Calculated properties

Cs4CrTe4 (I-42m), (110) surface, 15.9 Å film by r2SCAN -> net magnetic moment 0.22 μB per atom